crystal & symmetry & theory & result \\
\hline
Cr3W(PO4)6 & P1 & r2SCAN+U shifted to the HSE06 gap & real part of the refractive index at 589 nm with the electric field 29° off the a axis 2.65; RI at 589 nm (11° from the c axis) 2.79; refractive index at 589 nm in a direction 52° from the b axis 2.86 \\
Cs2RbMgI5 & Immm & r2SCAN+rVV10 shifted to the HSE06 gap & refractive index at 589 nm for light polarized along a 1.86; real part of the refractive index for E ∥ b at 589 nm 1.85; nc(589 nm) 1.87 \\
LuAgS2 & I41/amd & r2SCAN shifted to the HSE06 gap & refractive index perpendicular to the c axis at 589 nm 2.82; nc(589 nm) 2.63 \\
CdAs & Pbca & r2SCAN shifted to the HSE06 gap & refractive index at 589 nm for light polarized along a 5.47; real part of the refractive index for E ∥ b at 589 nm 4.19; nc(589 nm) 4.50 \\
KNaAgP & P21/m & r2SCAN+rVV10 shifted to the HSE06 gap & RI at 589 nm (37° from the c axis) 2.78; real part of the refractive index at 589 nm with the electric field 50° off the a axis 3.31; real part of the refractive index for E ∥ b at 589 nm 4.56 \\
Sr2FeSbO6 & I4/m & r2SCAN+U shifted to the HSE06 gap & refractive index perpendicular to the c axis at 589 nm 2.07; nc(589 nm) 2.09 \\
Cs4AgAuAs2 & C2/m & r2SCAN+rVV10 shifted to the HSE06 gap & real part of the refractive index for E ∥ b at 589 nm 2.61; RI at 589 nm (44° from the c axis) 3.47; real part of the refractive index at 589 nm with the electric field 44° off the a axis 3.96 \\
RbCeTe4 & P4/nbm & r2SCAN+rVV10 shifted to the HSE06 gap & refractive index perpendicular to the c axis at 589 nm 4.01; nc(589 nm) 2.63 \\